Computed values

## reaction AlH(acac)* → Al(acac)* + H* on Al/Sc-terminated Al3Sc(111), acac: acetylacetonate
optB88-vdW//rev-vdW-DF2 results
remark: this method puts whole depositions too far uphill
reaction energy (each species adsorbed separately): 0.02 eV

## gas-phase EI fragmentation pathway MoF4(NH2) + e⁻ → MoF3(NH2) + F⁺ + 2e⁻
r²SCAN-D4//ωB97X-D3(BJ) results
remark: not checked against measurements
thermochemical threshold energy at 0 K: 22.43 eV

## Ce-doped polar orthorhombic HfO2 (Pca2₁) with Ce on 6.25% of cation sites, (001) film with εxx = εyy = +3% in the film plane, one quasirandom Hf30Ce2O64 supercell, monodomain, index 1 for the long axis, index 3 for the polarization direction relative to fluorite
r²SCAN+rVV10 results
clamped-ion piezoelectric constant e33: 0.55 C/m²
internal-strain part of the piezoelectric constant e33: -3.15 C/m²
clamped-ion elastic constant C33: 414 GPa

## gas-phase ion-pair formation e⁻ + RuMeCl2 → RuCl2⁻ + CH3⁺ + e⁻
r²SCAN-D4//ωB97X-D3(BJ) results
remark: not checked against measurements
thermochemical threshold energy at 0 K: 9.64 eV

## the gas-phase oxidative addition MoBr4 + NH3 → MoH(NH2)Br4
ωB97M-V//ωB97X-D3(BJ) results
remark: this method missed its lab check on activation energies
activation enthalpy at 298 K (from separated reactants, singlet path): 174.0 kJ/mol

## Ru(0001) with a terrace F coverage of 1.0 nm⁻², etch step *RuF4 + *F → RuF5(g) (the Ru is an adatom, and takes F from the terrace), 1.01 nm² slab cell
r²SCAN+rVV10 results
remark: other bonds change too
zero-point correction to the activation barrier: 0.01 eV

## amorphous InGaZnO4 (cooled at 270 K/ps), O atom (neighbours Ga at 1.87 Å (which has 5 O), In at 2.05 Å (5 O), In at 2.14 Å (6 O); 1.94 Å from the defect) at an O vacancy (charge +2; the missing O was bonded to 3 In; nearest metals In at 2.3 Å, In at 2.5 Å, In at 2.7 Å, In at 3.2 Å and Ga at 3.5 Å), 1 eV broadening, energy scale calibrated to ZnO's measured peak
LAK with a full core hole on r²SCAN geometries results
remark: not checked against measurements; a learned potential made the glass
peak cross-section of the O K-edge absorption (1st of 4 peaks): 0.78 Mb
peak cross-section of the O K-edge absorption (2nd of 4 peaks): 0.66 Mb
peak cross-section of the O K-edge absorption (3rd of 4 peaks): 0.89 Mb
peak cross-section of the O K-edge absorption (4th of 4 peaks): 0.37 Mb

## the aqueous cleavage of the Si-C bond of Si(NH2)3-CH2SiH3 (a cluster model of SiCN) by OH⁻, 3 further explicit waters, etchant at 1 mol/L, associative path
LC-ωPBE-D3(BJ)/SMD//B3LYP-D4 results
remark: this method missed its lab check; the change with temperature is unreliable
log10 of the Eyring rate per bond in s⁻¹ (80 °C, 1 mol/L of etchant): -6.6

## gas-phase dissociative ionization e⁻ + Ru(iPrCp)2 → Ru(iPrCp)⁺ + iPrCp + 2 e⁻
ωB97M-V//ωB97X-D3(BJ) results
remark: not checked against measurements
thermochemical threshold energy at 0 K: 11.47 eV

## near-interface trivalent silicon (two N back bonds, one O back bond), Si2N2O on Si(001), 3.4 Å into the amorphous Si2N2O from interface 2, total charge 0, reaction: Si-H + H2O → Si-OH + H2
RPBE results
remark: one path at one site in one model; not checked against measurements
energy of the initial state relative to the neutral passivated site alone and H2O in the gas: 1.09 eV
energy of the transition state relative to the neutral passivated site alone and H2O in the gas: 2.85 eV
energy of the final state relative to the neutral passivated site alone and H2O in the gas: 0.70 eV

## slab model of the orthorhombic Pca21 HfO2 (001) surface (free-standing, 4 cation layers), 1 by 2 cell, polar axis c, positive face gains and negative face loses 1 O²⁻ per 52 Å² cell, face names follow the film's polarization when cut
r²SCAN+rVV10 results
remark: not checked against measurements; the film left that phase as it relaxed, and what it became depends on the search; rough, as the bare film leaves this phase
energy change from the bare film (per pair of charges put on the faces, negative if favorable): 0.429 eV

## Cl-covered Si(001)-2×1, reaction SiCl2(g) + Cl* → SiCl3* (insertion in a surface bond) at a surface Ge atom next to Si, in-plane supercell area 2.36 nm²
HSE06-D3(BJ)//r²SCAN+rVV10 results
remark: not checked against measurements
adsorption energy before reaction (negative if bound): -0.42 eV
reaction energy (from the separated reactants to the product): -2.10 eV